Computed values

| Compound | Space group | Method | Result |
|---|---|---|---|
| AuAgIn3Sn | Pmm2 | HSE | density of states within about 0.2 eV of the Fermi level 0.281 states/eV per atom |
| MgLaZn2Ga | I-4m2 | HISS | density of states within about 0.2 eV of the Fermi level 0.421 states/eV per atom |
| NbAl | P213 | HISS | density of states within about 0.2 eV of the Fermi level 0.629 states/eV per atom |
| InSn | P4/mmm | r2SCAN+SOC | density of states within about 0.2 eV of the Fermi level 0.487 states/eV per atom; mean Fermi velocity 11.70 10⁵ m/s |
| CaSc$_2$In$_3$ | P4/mmm | TM | density of states within about 0.2 eV of the Fermi level 0.734 states/eV per atom |
| CsMnSe2 | I-4m2 | GGA-PBEsol | density of states within about 0.2 eV of the Fermi level 0.520 states/eV per atom; mean Fermi velocity 2.928 10⁵ m/s; spin polarisation near the Fermi level 99.92 %; largest spin moment on one atom 3.632 μB |
| CaCu$_2$SiP | I4mm | r²SCAN | density of states within about 0.2 eV of the Fermi level 0.195 states/eV per atom; Drude plasma energy (mean over directions) 4.745 eV; Drude plasma energy (in the basal plane) 4.919 eV; Drude plasma energy (along c) 4.376 eV; resistivity times mean free path, ρλ (mean over directions) 18.60 10⁻¹⁶ Ω m²; resistivity times mean free path, ρλ (in the basal plane) 18.07 10⁻¹⁶ Ω m² |
| ZnAu$_3$ | Pm-3m | MS2 | density of states within about 0.2 eV of the Fermi level 0.321 states/eV per atom; mean Fermi velocity 10.32 10⁵ m/s |